Computed values

Calculations on trigonal Zn6SeTe5 [P3m1, #156] with HSE06@PBE yield a calculated widest gap near the Fermi level of 1.549 eV and a calculated gap between filled and empty levels of 1.549 eV.